Simulation summary

When BaCeO₃ in #74 is calculated with DFT (r2SCAN), the net spin moment is 0.00 μB per atom.

When NaMoO2 in R-3m is calculated with DFT (r2SCAN), the average volume per atom is 10.5 A^3/atom.

We ran DFT (r2SCAN) on O₄Tl₂U in #55 (spin-restricted) and found that its ρ is 8.90 g cm⁻³ and its energy of cohesion is 5.25 eV atom⁻¹.

When Se₃Tl₂ in #166 is calculated with r2SCAN+rVV10, the bulk modulus K is 46 GPa.

We ran PBE0 on Cs4TlPb2BiF12 in R-3 and found that its E_form is -2.54 eV atom⁻¹.

When AlBi₄CsSn₄Ti₁₅ in #38 is calculated with r2SCAN+rVV10 (remark: the magnetic order is undecided), the net spin moment is 0.05 μB per atom.

We ran r2SCAN+U+rVV10 on the (010) facet of GaNaNi₂O₆ in #25 (spin-restricted) (remark: may be polar) and found that its specific surface energy is 0.45 J/m^2.

When CoCu₂O₄Si in #31 is calculated with r2SCAN+U, the net spin moment is 0.00 μB per atom.

When NdO₄Pa in #123 is calculated with DFT (r2SCAN), the E_form is -3.93 eV atom⁻¹.

We ran DFT (r2SCAN) on CaBi2O6 in P-31m and found that its ρ is 6.94 g cm⁻³, its decomposition energy (negative if stable) is 28 meV atom⁻¹ and its energy of cohesion is 4.11 eV atom⁻¹.

We ran DFT (r2SCAN) on the (11-1) surface of Gd2B5 in P21/c and found that its work function Φ is 2.99 eV.

When O₈PbW₂ in #198 is calculated with DFT (r2SCAN), the E_form is -1.84 eV atom⁻¹.

When the (311̄) facet of BiLi₇S₂ in #12 is calculated with r2SCAN+rVV10, the specific surface energy is 0.54 J/m^2.

We ran RPBE on the (001) facet of CuMn₃PbPd₅ in #25 and found that its adsorption energy of atomic hydrogen at the GGA-RPBE level is -0.10 eV.

When the (110) facet of O₅Sc₂Ti in #36 is calculated with band alignment (HSE06, as a correction to r2SCAN), the HSE06 conduction band offset relative to GaAs is 1.53 eV, the hole barrier height Φh from GaAs (HSE06) is 2.11 eV and the HSE06 limiting barrier height from GaAs at the most stable surface is 1.53 eV.

We ran hybrid DFT (HSE06) on O₇Sn₂Ta₂ in #122 and found that its net spin moment is 0.00 μB per atom.